Simulation summary

crystal; space group; case; functional; result; measured
ThC4; C2/m; compare: mixture; DFT-PBEsol; "PBEsol equilibrium volume 11.88 Å³/atom; formation energy calculated with the PBEsol functional -0.105 eV atom⁻¹"; -
Cu₂Li; #166; -; optB86b-vdW; total magnetic moment per atom 0.0 μB/atom; -
Pd₂MgK₂; #129; -; DFT-r2SCAN; average volume per atom 37 Å³/atom; -
TiGaO₃I; #148; -; DFT-r2SCAN; computed E_P at the smallest direct gap 0.08 eV; -
CsLuC₂O₆; #119; -; DFT-HSE06; formation energy per atom -2.2 eV atom⁻¹; -
RuLaH₄; #40; -; r2SCAN+rVV10; "net transport spin polarization along the majority-spin direction 0.0 %; root mean square Fermi velocity 6.15 10⁵ m/s; min. plasma freq. over all directions 0.74 eV; ρ × λ 28.2 10⁻¹⁶ Ω m²; ρ_0λ along the optimal transport axis 9.9 10⁻¹⁶ Ω m²; resistivity scaling figure of merit ρ_0 × λ (worst axis) 550.5 10⁻¹⁶ Ω m²"; -
B₂S₃; #193; -; DFT-r2SCAN; computed bandgap 1.3 eV; B2S3 (phase not stated): band gap = 3.7 eV
AlTi₅Sb₂; #140; -; DFT-r2SCAN; total magnetic moment per atom 0.0 μB/atom; -
BiAcTe; #129; -; r2SCAN, for the best-conducting or the mean polarisation; lowest plasmon energy for the electric field along the most conductive direction or averaged over directions 2.06 eV; -
BiTl₂NaCl₆; #225; -; r2SCAN+rVV10; total magnetic moment per atom 0.0 μB/atom; -
Cs2PdAuI5; Pmm2; -; r2SCAN+rVV10; formation energy per atom -0.9 eV atom⁻¹; -
LuRh3B2; P6/mmm; -; DFT-r2SCAN; average volume per atom 13 Å³/atom; -
RbZnSO₄Cl; #14; -; DFT-r2SCAN; "theoretical density 3.21 g cm⁻³; energy relative to the most stable decomposition products -23 meV/atom; atomization energy per atom 4.01 eV atom⁻¹"; -
PbCN2; Pnma; -; r2SCAN+rVV10; "theoretical density 6.61 g cm⁻³; energy relative to the most stable decomposition products 53 meV/atom; atomization energy per atom 5.07 eV atom⁻¹"; density = 6.8 g/cm³
AlZn₃Mg₂; #194; -; DFT-r2SCAN; "α_sol (flat surface) 20 %; plasmonic quality factor −ε_1/ε_2 at 250 nm 3.59; reflectivity at 250 nm 84 %; T_vis (daylight, 10 nm thick film) 10 %"; -
Ga₅Ni₆Pa₃; #71; -; DFT-r2SCAN; total magnetic moment per atom 0.0 μB/atom; -